Formula & Symmetry & Method & Remark & Lowest optical phonon at the zone centre (negative if imaginary) [cm⁻¹] \\
\hline
Ca$_{2}$AgSn & Amm2 & PET-OMAD-S (machine-learned potential) & - & 77.37 \\
MoSi2-type Hf2Cu & I4/mmm & DFT-PBEsol & doubtful: differences from other cells or methods may come from unequal k-meshes, smearings or other settings & 127.1 \\